DFT results

formula; space group; system; theory; work function [eV]
NiSn2(1 1 1) surface; Fm-3m, No. 225; NM calculation; DFT (r2SCAN); 4.33
TlScHf2N2(10-12) surface; P6_3/mmc, No. 194; -; DFT (LDA); 3.77
TiV2Tc2(1 0 3) surface; I4/mmm, No. 139; -; DFT (r2SCAN); 4.31
ScWC2; Fd-3m; (100) surface; DFT (r2SCAN); 3.57